Simulation summary

Q: What does ωB97M-V/C-PCM//B3LYP-D4 give for the aqueous cleavage of the Si-Si bond of SiF3-SiH2CH3 (a cluster model of carbon-doped silicon) by HF2⁻ (3 further explicit waters, etchant at 1 mol/L, associative path) (remark: this method missed its lab check; the change with temperature is unreliable)?
A: The log10 of the per-bond transition state theory rate in s⁻¹ at 80 °C in 1 M etchant is -0.7.

Q: What does PBE0-D3(BJ)/SMD//B3LYP-D4 give for the aqueous cleavage of the Ge-Ge bond of Ge(GeH3)3-GeH3 (a cluster model of germanium) by acid hydrolysis with H3O⁺ (3 further explicit waters, etchant at 1 mol/L, direct path with no adduct) (remark: this method missed its lab check; the change with temperature is unreliable; ωB97M-V's barriers for Ge and SiGe are far above those from measured etch rates)?
A: The log10 of the per-bond transition state theory rate in s⁻¹ at 80 °C in 1 M etchant is -16.6 and the log10 of the per-bond transition state theory rate in s⁻¹ at 160 °C in 1 M etchant is -12.7.

Q: What does ωB97M-V/C-PCM//B3LYP-D4 give for the aqueous cleavage of the Si-O bond of SiF3-OSiH3 (a cluster model of SiO2) by F⁻ (2 further explicit waters, etchant at 1 mol/L, associative path) (remark: this method missed its lab check; the change with temperature is unreliable)?
A: The log10 of the per-bond transition state theory rate in s⁻¹ at 80 °C in 1 M etchant is 5.2.

Task: estimate the ωB97M-V/C-PCM//B3LYP-D4 result for the aqueous cleavage of the Ta-N bond of TaO(OH)2-NHTaO(OH)2 (a cluster model of the oxidised surface of a nitride of Ta) by H2O2 (keeping its O-O bond) (3 further explicit waters, etchant at 1 mol/L, a path on which the metal first binds the new group) (remark: this method missed its lab check; the change with temperature is unreliable; the metal has fewer neighbors than in many solids, so may react far more easily than its film; the metal may hold too few waters; ωB97M-V's barriers on metals are below measured ones; forms with a further bridge, which can be much lower, were left out).
Answer: log10 of the per-bond transition state theory rate in s⁻¹ at 80 °C in 1 M etchant 6.1

Q: What does PBE0-D3(BJ)/SMD//B3LYP-D4 give for the aqueous cleavage of the Si-O bond of Si(C(CH3)3)(CH3)2-OSiH3 (a cluster model of a silylated oxide or low-k film) by HF (3 further explicit waters, etchant at 1 mol/L, direct path with no adduct) (remark: this method missed its lab check; the change with temperature is unreliable)?
A: The log10 of the per-bond transition state theory rate in s⁻¹ at 80 °C in 1 M etchant is -7.1.

Q: What does LC-ωPBE-D3(BJ)/SMD//B3LYP-D4 give for the aqueous oxidation of the Si-Si bond of SiH2(NH2)-SiH3 (a cluster model of silicon-rich nitride) by HO2⁻ (3 further explicit waters, etchant at 1 mol/L, multistep oxidation) (remark: this method missed its lab check; the change with temperature is unreliable; probably overstates the barrier, as another protonated group would leave first)?
A: The log10 of the per-bond transition state theory rate in s⁻¹ at 80 °C in 1 M etchant is 2.1.

Q: What does PBE0-D3(BJ)/SMD//B3LYP-D4 give for the aqueous-phase reaction of HF with SiF3-SiH2F (Si cluster model) that breaks the Si-Si bond (explicit solvation by 3 further H2O, 1 mol dm⁻³ etchant, by an associative mechanism) (remark: this method missed its lab check; the change with temperature is unreliable)?
A: The log10 of the per-bond transition state theory rate in s⁻¹ at 80 °C in 1 M etchant is -3.4.

Task: estimate the PBE0-D3(BJ)/SMD//B3LYP-D4 result for the wet-etch step in which HF in water breaks the Ti-O bond of the TiO2 cluster model TiF3-OTi(OH)3 (with 3 extra explicit water molecules and 1 M etchant, route where the new group first attaches to the metal) (remark: this method missed its lab check; the metal has fewer neighbors than in many solids, so may react far more easily than its film; the metal may hold too few waters; ωB97M-V's barriers on metals are below measured ones; forms with a further bridge, which can be much lower, were left out).
Answer: log10 of the per-bond transition state theory rate in s⁻¹ at 25 °C in 1 M etchant 4.1

Q: What does ωB97M-V/C-PCM//B3LYP-D4 give for the aqueous reaction in which water, helped by H3PO4, cleaves the Si-O bond of SiF3-OGe(OH)3, a model cluster of the oxide of SiGe (explicit solvation by 3 further H2O, 1 mol dm⁻³ etchant, by an associative mechanism) (remark: this method missed its lab check)?
A: The log10 of the per-bond transition state theory rate in s⁻¹ at 25 °C in 1 M etchant is 4.8.

Task: estimate the r²SCAN-D4/SMD//B3LYP-D4 result for the aqueous cleavage of the Si-Si bond of SiHF-Si on an edge of a ten-atom cage cut from silicon and capped with H, as on a (100) face (a cluster model of silicon) by water (helped by H3PO4) (3 further explicit waters, etchant at 1 mol/L, associative path) (remark: this method missed its lab check; the change with temperature is unreliable).
Answer: log10 of the per-bond transition state theory rate in s⁻¹ at 80 °C in 1 M etchant -0.9 and log10 of the per-bond transition state theory rate in s⁻¹ at 160 °C in 1 M etchant -0.3

Q: What does LC-ωPBE-D3(BJ)/SMD//B3LYP-D4 give for the wet-etch step in which H3PO4 in water breaks the Ge-O bond of the GeO2 cluster model Ge(OH)3-OGe(OH)3 (no added explicit waters, c(etchant) = 1 mol dm⁻³, via an associative pathway) (remark: this method missed its lab check; the change with temperature is unreliable)?
A: The log10 of the per-bond transition state theory rate in s⁻¹ at 80 °C in 1 M etchant is 7.5 and the log10 of the per-bond transition state theory rate in s⁻¹ at 160 °C in 1 M etchant is 6.7.

Task: estimate the ωB97M-V/C-PCM//B3LYP-D4 result for the aqueous cleavage of the Si-O bond of Si((CH2)3NH2)(OH)2-OSiH3 (a cluster model of a low-k film or a silane's monolayer) by acid hydrolysis with H3O⁺ (explicit solvation by 3 further H2O, 1 mol dm⁻³ etchant, by an associative mechanism) (remark: this method missed its lab check; the change with temperature is unreliable).
Answer: log10 of the per-bond transition state theory rate in s⁻¹ at 80 °C in 1 M etchant -2.4 and log10 of the per-bond transition state theory rate in s⁻¹ at 160 °C in 1 M etchant 0.2